alpha-Al2O3 (space group R-3c), complex of C on the Al site and Zr on the Al site, charge +1, spin 1/2, about C3 symmetry, nucleus: Zr with 6 O at 2.00 to 2.10 Å, part of the defect, 3.07 Å from the atom with the most spin by DD-PBE0 on HSE06 geometries (remark: this charge is never the stable one; the isotropic part lacks core polarization) -> axial ⁹¹Zr hyperfine coupling b (A∥ = a + 2b) -0.39 MHz
monoclinic O2Zr (space group P2_1/c), complex of Cl on the O site and Mg on the Zr site, charge -2, spin 1/2, on the O site with 3 Zr at a mean 2.09 Å, about C1 symmetry, nucleus: Zr with 6 O at 2.12 to 2.29 Å and 1 Cl at 2.48 Å, with the most spin by DD-PBE0 on HSE06 geometries (remark: hardly checked against measurements for such a metal; the orbital term is left out, and may be large; the isotropic part lacks core polarization) -> axial ⁹¹Zr hyperfine coupling b (A∥ = a + 2b) -10.9 MHz
o-HfO2 (space group Pca2_1), Zr on the Hf site, charge -1, spin 1/2, about C1 symmetry, nucleus: Zr with 7 O at 2.10 to 2.29 Å, part of the defect and with the most spin by DD-PBE0 on HSE06 geometries (remark: hardly checked against measurements for such a metal; the electron may be partly the host's own; the orbital term is left out, and may be large; the isotropic part lacks core polarization) -> axial ⁹¹Zr hyperfine coupling b (A∥ = a + 2b) -18.7 MHz
ZrSiO4 (space group I41/amd), Al on Si's site next to N on O's site, charge +3, spin 1/2, about C1 symmetry, nucleus: Zr with 8 O at 2.02 to 2.44 Å, 3.31 Å from the atom with the most spin by r²SCAN on HSE06 geometries (remark: the isotropic part lacks core polarization; in a test radical the isotropic part was over 25% off the all-electron value) -> axial ⁹¹Zr hyperfine coupling b (A∥ = a + 2b) -3.36 MHz
HfO4Zr (space group Pc), complex of N on the O site and N on the O site, polar orthorhombic phase, Hf and Zr in alternate (001) planes, charge +1, spin 1/2, on the O site with 1 Hf and 2 Zr at a mean 2.11 Å and the O site with 1 Hf and 2 Zr at a mean 2.11 Å, about C1 symmetry, nucleus: Zr with 5 O at 2.05 to 2.22 Å and 2 N at 2.06 to 2.20 Å, 2.06 Å from the atom with the most spin by r²SCAN on HSE06 geometries (remark: the isotropic part lacks core polarization; in a test radical the isotropic part was over 25% off the all-electron value) -> axial ⁹¹Zr hyperfine coupling b (A∥ = a + 2b) -1.83 MHz
cubic Y2O3 (space group Ia-3), Si on Y's site next to Zr on Y's site, charge +1, spin 1/2, on the Y site with 6 O at a mean 2.28 Å and the Y site with 6 O at a mean 2.28 Å, about C1 symmetry, nucleus: Zr with 6 O at 2.05 to 2.76 Å, part of the defect and with the most spin by DD-PBE0 on HSE06 geometries (remark: hardly checked against measurements for such a metal; this charge is never the stable one; the orbital term is left out, and may be large; the isotropic part lacks core polarization) -> axial ⁹¹Zr hyperfine coupling b (A∥ = a + 2b) -13.0 MHz
quartz (O2Si) (space group P3_221), complex of N on the O site and Zr on the Si site, charge +2, spin 1/2, about C1 symmetry, nucleus: Zr with 6 O at 1.87 to 2.89 Å and 1 N at 2.17 Å, part of the defect, 2.17 Å from the atom with the most spin by PBEsol on HSE06 geometries (remark: the isotropic part lacks core polarization) -> axial ⁹¹Zr hyperfine coupling b (A∥ = a + 2b) -2.13 MHz